Simulation summary

DD-PBE0 on HSE06 geometries run on monoclinic ZrO₂, C–Ga complex (CO–GaZr), charge 0, spin 1/2, on the O site with 3 Zr at a mean 2.09 Å, about C1 symmetry, nucleus: Zr with 7 O at 2.05 to 2.30 Å and 1 C at 2.76 Å, 2.76 Å from the atom with the most spin (remark: this charge is never the stable one; the isotropic part lacks core polarization) finished: axial hyperfine parameter b of ⁹¹Zr (defined by A∥ = a + 2b) = -2.62 MHz
transition-state theory on r2SCAN+rVV10 run on Si₂N₂O glass, reaction Si-O + CH3OH → Si-OCH3 + H-O of one molecule with one Si-O bond, attack at the Si of one SiO3N1 unit, 1.63 Å bond picked for low saddle-point energy, leaving O shared by 2 Si with a bridging angle of 122° (remark: not checked against measurements; a learned potential made the glass; the attacked bond doesn't fully break; no tunnelling or back reaction) finished: log10(A/s⁻¹) at 900 °C (ZPE term included in A) = 13.8